Simulation summary

| formula | space group | case | experiment | theory | remark | magnetic moment [μB/atom] |
|---|---|---|---|---|---|---|
| tetragonal In2Ru3Mn3C2 | P4mm, no. 99 | - | - | RPBE | - | 0.7 |
| rhombohedral FeRuBi2O6 | R3, no. 146 | [0001] axis strained uniaxially by +1.2% | - | DFT (r2SCAN) | - | 0.5 |
| rhombohedral Ga4Zn3Ni7 | R3, no. 146 | - | - | DFT-PBE | - | 0.0 |
| FePd3Ni3Al | P-4m2 | - | - | optB86b-vdW | - | 0.6 |
| FePt2Ni | P4/mmm | - | - | DFT-PBE | - | 1.2 |
| Cr3S4 | - | sheet, on the lattice of Cr3Se4 | - | DFT-PBEsol | - | 1.4 |
| ilmenite-type GeMnO3 | R-3 | - | - | DFT (LDA) | not the ground state | 1.0 |
| trigonal CrWN2 | P3m1, no. 156 | at the lattice parameters of WMoN2 | - | DFT-PBEsol | - | 0.5 |
| cubic iron(II,III) oxide (Fe3O4) | F-43m, no. 216 | - | Fe3O4 (spinel, Fd-3m): saturation moment per atom 0.6 μB (from saturation magnetisation) | WC | - | 1.3 |
| rhombohedral HfFe2SrO6 | R3, no. 146 | ε_biax = +1% in the (0001) plane | - | DFT-PBE | - | 0.0 |
| cubic OsMnTi2 | Fm-3m, no. 225 | at 4.5 GPa | - | revPBE | - | 0.1 |
| monoclinic CoLi2GeO4 | P2/m, no. 10 | [010] axis strained uniaxially by +2% | - | DFT (LDA) | - | 0.4 |
| triclinic VMn2Rb3O6 | P-1, no. 2 | - | - | DFT (r2SCAN) | - | 0.0 |
| Fe7Co4Pt3 | P4/mmm | - | - | DFT-PBEsol | - | 2.0 |
| SnV3O4F6 | Fm-3m | - | - | PBE+U | - | 0.2 |
| orthorhombic VLaLiAs2 | Pmmm, no. 47 | alternating spin-up and spin-down (001) planes | - | DFT-PBEsol | - | 0.0 |